Calculated properties

formula; method; calculated lower sheet's gap [eV]; calculated upper sheet's gap [eV]
vertical MoTeS/ZrSe2 heterostructure of monolayers; HSE06 with r2SCAN's spin-orbit shift; 1.08; 1.49
vertical MoSTe/WSe2 heterostructure of monolayers; HSE06 with r2SCAN's spin-orbit shift; 1.72; 1.49
BiTeI on MgAl2S4; HSE06 with r2SCAN's spin-orbit shift; 3.02; 1.17
vertical MoO3/PtO2 heterostructure of monolayers; HSE06 with r2SCAN's spin-orbit shift; 3.43; 3.04